Simulation summary

Crystal  Symmetry  System  Method  Electronic permittivity  observed
Ba1 Ga2 Ge2 O8  P2_1/c  r2SCAN+rVV10 optimized structure  DFT (r2SCAN)  2.91  -
Ni3(BO3)2  Pnnm  -  PBE+U  3.86  -
ferroelectric LiNbO3  -  -  HSE06+D3  4.60  electronic permittivity 4.5 (single crystal, at 1060 nm, square of refractive index at 1.06 um)
Al1 Be1 H1 O5 Si1  P2_1/c  using r2SCAN+D4 cell and atomic positions  DFT (r2SCAN)  2.74  -
trigonal Se  P3_221  -  DFT-PBE  9.51  electronic permittivity 6.6 (in the basal plane, crystalline, infrared)
rock-salt KBr  Fm-3m  r2SCAN+rVV10 optimized structure  r²SCAN+rVV10 with independent particles and G0W0's gap  2.36  electronic permittivity 2.35 (squared refractive index extrapolated from visible to infinite wavelength)
As1 H6 N1 O4  I-42d  -  PBE+D3  2.59  -
rock-salt CaS  Fm-3m  -  HSE06+D3  4.54  -